r²SCAN+rVV10 predicts that an m-Hf0.5Zr0.5O2 (010) slab in vacuum (P21/c, 6 cation layers) (Hf and Zr on alternate atomic planes, top and bottom surfaces each with 1 O exchanged for 1 NH per 27 Å² cell) (remark: not checked against measurements) has a surface stress along the cell's 5.11 Å edge (positive if tensile) of 0.38 N/m, a surface stress perpendicular to the cell's 5.11 Å edge (positive if tensile) of 4.04 N/m and a magnitude of the shear surface stress along the cell's 5.11 Å edge of 1.05 N/m.
scalar-relativistic ωB97M-V predicts that a single gas-phase pair of neutral Se and Kr atoms (lowest-energy state found, with respect to the isolated atoms) (remark: not checked against measurements) has an interaction energy (3.5 Å apart) of -0.009 eV.
transition-state theory on rev-vdW-DF2//r²SCAN+rVV10 predicts that the reaction [C4H9O3P]H* + Hf(NMe2)4 → [C4H9O3P]Hf(NMe2)3* + HNMe2 (Hf(NMe2)4 = tetrakis(dimethylamido)hafnium) at a full inhibitor layer of butylphosphonic acid (bound by BuPO3H2 + H* → PC4H10O3* + H2; 5.1 per nm²), less one molecule per cell, on dimerized Si(100)-(2×1) surface saturated with one H atom per dimer atom (lateral cell area 1.18 nm², under 10 Pa of gas) (remark: not checked against measurements; with estimated vibrations) has a log10 of the net rate per site in s⁻¹, ignoring competing reactions (150 °C) of -17.7, a log10 of the net rate per site in s⁻¹, ignoring competing reactions (250 °C) of -15.5 and a log10 of the net rate per site in s⁻¹, ignoring competing reactions (350 °C) of -14.0.
DD-RSH-CAM gives C on the Y site (C_Y) in YAG (Y3Al5O12) (Ia-3d) (remark: this method missed its lab check on levels) an emission width at 300 K (hole capture at charge 0) of 1.26 eV.
ωB97M-V//PBE0-D3(BJ) predicts that gaseous WF has an energy of the quartet relative to the sextet of 27.9 kJ/mol.
rev-vdW-DF2 predicts that AlF3 adsorbed on Al/Ni-terminated NiAl(110) has a zero-point energy change on adsorption of 0.02 eV, a net Bader charge on the adsorbate of -0.40 e, a work function change on adsorption (one adsorbate per 0.94 nm²) of 0.64 eV and a highest harmonic wavenumber of the adsorbate of 834 cm-1.
ωB97M-V//ωB97X-D3(BJ) predicts that OH⁻ loss from Fe(OH)2⁻ to form Fe(OH) in the gas phase (remark: not checked against measurements; a ground state's spin is unsure) has a dissociation energy at 0 K of 4.03 eV.
ωB97M-V//ωB97X-D3(BJ) predicts that the ligand redistribution RuCl2(CO)3(g) + AlH3(g) → RuHCl(CO)3(g) + AlH2Cl(g) (remark: not checked against measurements) has a reaction enthalpy at 298 K of -153.7 kJ/mol, a Gibbs energy of reaction at 100 °C and 1 bar of -161.1 kJ/mol, a Gibbs energy of reaction at 200 °C and 1 bar of -163.1 kJ/mol, a Gibbs energy of reaction at 300 °C and 1 bar of -165.2 kJ/mol and a Gibbs energy of reaction at 400 °C and 1 bar of -167.2 kJ/mol.
B3LYP-D4/C-PCM gives the first intermediate in the aqueous cleavage of the Si-F bond of Si(OH)F2-F by acid hydrolysis with H3O⁺ (3 further explicit waters, etchant at 1 mol/L, associative path; at this point: adduct) a Si-F distance (bond to the leaving group) of 1.658 Å.
r²SCAN predicts that the fcc Ir(111)/Si/fcc Ir(111) junction with 6.9 Si atoms per nm² (bottom-to-top order, close-packed directions parallel, both leads aligned) (remark: this method missed its lab check; an idealized interface) has a work of separation (at the weakest cut) of 4.17 J/m².
HSE06-D3(BJ)//r²SCAN+rVV10 with a ωB97M-V cluster correction gives the etch step (*N)2(*NH)GeF + HCl(g) → (*N)2GeClF···*NH2 (HCl adding across the Ge-N back bond (to *NH); Ge in place of the reacting Si atom) on β-Si3N4(0001) with surface group densities of 6.0 nm⁻² for NH2 and 6.0 nm⁻² for NH (simulation cell of 1.50 nm²) (remark: not checked against measurements) a reaction energy (from the separated reactants to the product) of 0.01 eV.
ωB97X-D3(BJ) predicts that gaseous SnCl2(NMe3)⁺ (doublet, cation of: dichloro(trimethylamine)tin) has a Sn-Cl distance (center to ligand) of 2.287 Å, a Sn-N distance of 2.227 Å, a Cl-Sn-Cl angle of 112 degrees and a Cl-Sn-N angle of 100 degrees.
LAK gives hexagonal BaZnGe (P63/mmc) (after r2SCAN structural relaxation) a mean Fermi velocity of 4.95 ×10⁵ m/s.
ωB97X-D3(BJ) predicts that gaseous MoO2Cl2(NHMe2) (name: dichloro(dimethylamine)dioxomolybdenum) has a largest Cl-Mo-N angle of 167 degrees, a smallest Cl-Mo-O angle of 102 degrees, a largest Cl-Mo-O angle of 125 degrees, a smallest N-Mo-O angle of 83 degrees, a largest N-Mo-O angle of 86 degrees and a O-Mo-O angle of 109 degrees.
optB88-vdW//rev-vdW-DF2 gives the decomposition of surface-bound MoOCl2 to surface-bound MoCl2 and oxygen adatom on Mo(111) (remark: this method puts whole depositions too far uphill) a reaction energy (each species adsorbed separately) of 0.02 eV.
HSE gives the Mg-H pair (Mg_Al–H_i) in alpha-Al2O3 (R-3c) (most stable geometry for each charge state) (remark: not checked against measurements) a change in formation energy at a hydrostatic volume change of -1.5% (charge 0) of 152 meV, a change in formation energy at a hydrostatic volume change of +1.5% (charge 0) of -152 meV, a change in formation energy at -2% biaxial strain in the (001) plane (charge 0) of 319 meV, a change in formation energy at +2% biaxial strain in the (001) plane (charge 0) of -331 meV, a change in formation energy at -1% strain under uniaxial stress along [100] in the most favourable orientation (charge 0) of 36 meV and a change in formation energy at +1% strain under uniaxial stress along [100] in the most favourable orientation (charge 0) of -92 meV.
ωB97M-V/C-PCM//B3LYP-D4 gives OH⁻ attack on a Si(OH)2F-OSiH3 cluster representing SiO2 with Si–O bond rupture in aqueous medium (no further explicit waters, etchant at 1 mol/L, associative path) (remark: this method missed its lab check; with so few waters the separated reactants lie too high, so the etchant seems too reactive) a Gibbs energy barrier at 25 °C (largest rise from the reactants or any minimum reached first) of 49.0 kJ/mol and a log10 of the Eyring rate per bond in s⁻¹ (25 °C, 1 mol/L of etchant) of 4.2.
LDA on r²SCAN geometries gives the antiphase boundary on (110) in GaSb (F-43m) (under 2% tensile biaxial strain in the plane) (remark: not checked against measurements) a fault energy of 163 mJ/m².
GGA-PBEsol gives the band of the bend of OH bonded to two Sn (the higher in wavenumber of 2 such; 6 modes per cell) on hydroxylated rutile SnO2(110), with 4.7 terminal OH and 4.7 bridging OH per nm² (in-plane cell area of 1.3 nm²) (remark: not checked against measurements) an infrared intensity (per cell, field normal to the surface) of 6.1 km/mol.
ωB97M-V//ωB97X-D3(BJ) gives the gas-phase dissociation CF3OCHF2⁻ (in loosely held pieces) → CF3OCHF⁻ (rearranged) + F (parent molecule: difluoromethyl trifluoromethyl ether) (remark: not checked against measurements) a dissociation energy at 0 K of 2.44 eV.
DFT-LDA predicts that Ruddlesden-Popper Sr4Ti3O10 with 2 Al for Ti and 1 O vacancy in 2 formula units (lowest arrangement found, stress-free, space group Amm2, the ideal Ruddlesden-Popper cell's axes a ≤ b) (remark: the same calculation in r2SCAN+rVV10 missed its lab check; its symmetry isn't settled) has a soft-mode frequency along a of 162 cm-1, a soft-mode frequency along b of 162 cm-1, a soft-mode frequency along c of 178 cm-1, a soft-mode share of the ionic permittivity along a of 0.11, a soft-mode share of the ionic permittivity along b of 0.11 and a soft-mode share of the ionic permittivity along c of 0.32.
ωB97M-V//ωB97X-D3(BJ) predicts that gaseous TiI3 (name: titanium triiodide) (remark: unsure, as CCSD(T) disagrees) has a vertical ionization energy of 8.74 eV.
r²SCAN+rVV10//rev-vdW-DF2 predicts that the reaction CH3CHOH* → CH2CHOH* + H* on Cu(111) (remark: the same calculation in rev-vdW-DF2 missed its lab check) has an activation barrier from the adsorbed reactant of 0.96 eV.
PBEsol + Boltzmann transport with a constant mean free path gives monoclinic Ba2Mg3Si4 (C2/m) (r2SCAN cell and atomic positions, with c > a > b) (remark: the same calculation in r2SCAN missed its lab check) an apparent carrier density from the size of the mean Hall coefficient at 295 K of 1.31 ×10²² cm⁻³ and a Hall mobility at 295 K per nm of mean free path of 0.815 cm²/(V s).
scalar-relativistic r²SCAN gives a single gas-phase pair of neutral N and Ar atoms (spin treatment: unrestricted, state: lowest found) a net number of unpaired spins (0.1 Å apart) of 1, a net number of unpaired spins (0.125 Å apart) of 1, a net number of unpaired spins (0.15 Å apart) of 1, a net number of unpaired spins (0.2 Å apart) of 1, a net number of unpaired spins (0.25 Å apart) of 1 and a net number of unpaired spins (0.3 Å apart) of 1.
r²SCAN predicts that the recoil ejection of Cl from the surface of Cl/Ru(0001) at a coverage of 11.9 atoms/nm² (PKA: outermost Cl with 1 Cl–Ru bond to the surface, direction: outward normal, cell: 0.76 nm², temperature: 0 K) has a length of its Cl-Ru bond to the surface (before the kick) of 2.33 Å, a Bader charge of the kicked Cl (before the kick) of -0.44 e and a mean Bader charge of the Ru bonded to it (before the kick) of 0.22 e.
RPBE ΔSCF on r²SCAN+rVV10 geometries gives an O atom (bonded to C) of intact adsorbed CO on clean TiN(100) surface (surface coverage 0.86 nm⁻²) (remark: not checked against measurements) a core-level O 1s binding-energy shift (relative to O bonded to C in gaseous CO, after adding the adsorbate-free surface's work function) of -6.94 eV.
HSE06 on r²SCAN+rVV10 cells predicts that amorphous Al3O3N (remark: a learned potential made the glass) has a calculated gap with tail states of 4.70 eV.
scalar-relativistic CCSD(T) predicts that a single gas-phase pair of neutral Al and Sn atoms (lowest-energy state found, with respect to the isolated atoms) (remark: not checked against measurements) has an interaction energy (0.2 Å apart) of 11482.8 eV, an interaction energy (0.25 Å apart) of 7073.2 eV, an interaction energy (0.3 Å apart) of 4701.9 eV, an interaction energy (0.35 Å apart) of 3278.4 eV, an interaction energy (0.45 Å apart) of 1666.5 eV and an interaction energy (0.5 Å apart) of 1228.5 eV.
HSE06 on r²SCAN geometries predicts that an O atom (bonded to 2 In and 2 Ga at 2.05 to 2.17 Å) in a-InGaO (In:Ga = 1:2) (melt-quench model no. 1, without defects) (remark: such values missed their lab check; a learned potential made the glass) has a quadrupole coupling C_Q of ¹⁷O of -2.44 MHz.
r²SCAN ΔSCF gives the N-vacancy pair (N_As–V_As) in GaAs (charge +1, atom: Ga with 1 N at 1.97 Å and 2 As at 2.45 Å, 2.0 Å from the defect) (remark: such values missed their lab check, which had only other elements; one k-point can split like atoms by about 0.3 eV) a core-level Ga 2p binding-energy shift (relative to the perfect crystal) of 1.05 eV, an initial-state part of the Ga 2p shift (relative to the perfect crystal) of 0.97 eV and a final-state (screening) part of the Ga 2p shift (relative to the perfect crystal) of 0.08 eV.
ωB97M-V//ωB97X-D3(BJ) gives the gas-phase dissociative electron attachment e⁻ + Al(tBu)2 → Al(tBu) + tBu⁻ (remark: not checked against measurements) a thermochemical threshold energy at 0 K of 1.37 eV.